Computed values

HSE06 run on β-gallia [C2/m], V_Ga center, charge +2, spin 3/2, on the Ga site with 4 O at a mean 1.84 Å, about C1 symmetry, nucleus: Ga with 6 O at 1.85 to 2.22 Å, part of the defect, 3.5 Å from the atom with the most spin (remark: a lower, rearranged state exists; the state is in doubt; the ground state is unsure; the isotropic part lacks core polarization) finished: ⁶⁹Ga principal hyperfine coupling constant (smallest in magnitude) = -38.4 MHz, intermediate-magnitude principal value of the ⁶⁹Ga hyperfine tensor = -39.1 MHz, largest-magnitude principal value of the ⁶⁹Ga hyperfine tensor = -41.4 MHz
HSE06 run on wurtzite GaN [P63mc], O on N's site next to a vacancy of Ga, charge 0, spin 1, about Cs symmetry, nucleus: Ga with 4 N at 1.92 to 1.95 Å, 1.92 Å from the atom with the most spin, mean of 2 alike, the higher in isotropic coupling's size of 2 such (remark: the ground state is unsure; the isotropic part lacks core polarization) finished: ⁶⁹Ga principal hyperfine coupling constant (smallest in magnitude) = -50.4 MHz, intermediate-magnitude principal value of the ⁶⁹Ga hyperfine tensor = -51.3 MHz, largest-magnitude principal value of the ⁶⁹Ga hyperfine tensor = -51.9 MHz